Relaxed structures from a DFT study of the aqueous cleavage of the Si-N bond of Si(NH2)(OH)2-NHSiH3 (a cluster model of silicon nitride) by HF with H3O⁺; 3 further explicit waters, its parts already together

They can include metastable forms and fragments. Learned potentials proposed many of the starting structures.

An intermediate (1 F, 18 H, 2 N, 6 O and 2 Si atoms, charge +1, singlet), relaxed in B3LYP-D4 in a continuum of water:
29
pbc="F F F"
N -0.582 -2.409 0.8
Si -0.321 -0.66 -0.024
O 1.372 -0.65 0.743
O -1.022 0.004 1.379
N -2.085 -0.913 -0.87
Si -2.768 0.539 -1.709
F 0.372 -1.487 -1.331
O -0.124 0.876 -0.794
O 0.569 3.075 0.622
O 3.452 -0.922 -0.861
O 1.828 1.376 2.324
H 0.231 -2.66 1.37
H -0.701 -3.163 0.117
H 2.154 -0.742 0.119
H -0.994 0.968 1.434
H 1.571 0.114 1.379
H -2.84 1.654 -0.751
H -1.959 0.819 -2.907
H -4.139 0.148 -2.119
H 2.769 1.603 2.387
H -1.393 -2.434 1.426
H -0.241 3.495 0.949
H -2.76 -1.224 -0.159
H 0.264 2.322 0.052
H 0.401 0.851 -1.607
H 3.313 -0.487 -1.717
H 4.252 -0.508 -0.5
H -2.033 -1.692 -1.539
H 1.413 2.103 1.79
